DFT results

With TASK, we obtain for Cu$_2$CaGeS$_2$Se$_2$ (C2) (remark: doubtful) a hole effective mass (harmonic mean over directions) of 0.946 m_0.
With r2SCAN, we obtain for Sr$_3$Al$_3$Si$_2$NbO$_{14}$ (P321) (remark: doubtful) a hole effective mass (harmonic mean over directions) of 2.841 m_0.
With LDA, we obtain for C4H12Si (Pnma) (at 2 GPa) a hole effective mass (harmonic mean over directions) of 1.571 m_0.
With HSE06, we obtain for Li$_3$SbO$_4$ (C2/m) (remark: doubtful) a hole effective mass (harmonic mean over directions) of 1.997 m_0.
Calculations on Ca2HfTiO6 (P4/mcc) with PBEsol (remark: doubtful) yield a hole effective mass (harmonic mean over directions) of 0.724 m_0.
Calculations on Cs$_6$TaNbTe$_8$ (P-43m) with PBEsol yield a hole effective mass (harmonic mean over directions) of 1.031 m_0, an elastic stiffness c11 of 25.52 GPa, an elastic stiffness c12 of 3.35 GPa, an elastic stiffness c44 of -3.63 GPa and a median optical transition energy of 4.031 eV.
Calculations on Li$_2$MgSnS$_4$ (I-4) with LDA yield a hole effective mass (harmonic mean over directions) of 0.720 m_0.
With LAK, we obtain for SrLa$_2$TiO$_6$ (R-3) a hole effective mass (harmonic mean over directions) of 1.641 m_0.
Calculations on LaGeTaO$_6$ (P4$_2$nm) with PBEsol yield a hole effective mass (harmonic mean over directions) of 4.524 m_0.
With r2SCAN, we obtain for NaCu$_7$O$_4$ (C2/m) (remark: doubtful) a hole effective mass (harmonic mean over directions) of 0.876 m_0.
With PBEsol, we obtain for YScGe$_2$O$_7$ (C2) a hole effective mass (harmonic mean over directions) of 1.886 m_0, a G$_{Hill}$ of 41.06 GPa, an aggregate Young's modulus Y (VRH) of 111.5 GPa, a ν$_H$ of 0.358 and a longitudinal wave velocity of the polycrystalline aggregate of 6.398 km/s.
With r2SCAN+D3(BJ), we obtain for ScSbTe$_3$ (Cmc2$_1$) (remark: doubtful) a hole effective mass (harmonic mean over directions) of 0.289 m_0.
With AM05, we obtain for BaTeBr$_6$ (C2/m) a hole effective mass (harmonic mean over directions) of 0.298 m_0.
With rVV10, we obtain for C$_4$H$_5$NO$_4$Se (P-1) (remark: doubtful) a hole effective mass (harmonic mean over directions) of 4.407 m_0.
Calculations on InGaP$_2$ (P3m1) with r2SCAN yield a hole effective mass (harmonic mean over directions) of 0.275 m_0.
With rSCAN, we obtain for ZrTiO4 (Pmmm) (-1.2% uniaxial strain along [010]) a hole effective mass (harmonic mean over directions) of 2.138 m_0.
Calculations on CdSiN$_2$ (I-42d) (-1.2% biaxial strain in the (001) plane) with HLE17 yield a hole effective mass (harmonic mean over directions) of 1.219 m_0.
With TASK, we obtain for SiTe$_2$ (I4/mcm) a hole effective mass (harmonic mean over directions) of 1.229 m_0.
With rVV10, we obtain for C$_3$H$_6$N$_8$ (P-1) (+1% biaxial strain in the (001) plane) (remark: doubtful) a hole effective mass (harmonic mean over directions) of 2.794 m_0.
With LDA, we obtain for C$_6$H$_{13}$ClN$_2$ (Cmc2$_1$) (remark: doubtful) a hole effective mass (harmonic mean over directions) of 5.506 m_0.
Calculations on RaMgPH (P3m1) with r2SCAN+SOC yield a hole effective mass (harmonic mean over directions) of 0.840 m_0.
Calculations on HfTiPtS$_6$ (Cm) with LDA yield a hole effective mass (harmonic mean over directions) of 0.996 m_0.
Calculations on Pb$_5$CdSe$_3$Te$_3$ (P3m1) with GLLB-SC yield a hole effective mass (harmonic mean over directions) of 0.242 m_0.
With GLLB-SC, we obtain for C$_4$H$_6$I$_2$N$_2$Zn (Cmcm) (remark: doubtful) a hole effective mass (harmonic mean over directions) of 1.220 m_0.